Simulation summary

## baddeleyite-type hafnia, Ti_i defect, charge +3, spin 1/2, about C1 symmetry, nucleus: Hf with 7 O at 2.02 to 2.27 Å and 1 Ti at 2.69 Å, 2.69 Å from the atom with the most spin
PBEsol on HSE06 geometries results
remark: hardly checked against measurements for such a metal; the isotropic part lacks core polarization
isotropic ¹⁷⁷Hf hyperfine coupling a: -1.15 MHz
axial ¹⁷⁷Hf hyperfine coupling b (A∥ = a + 2b): 3.23 MHz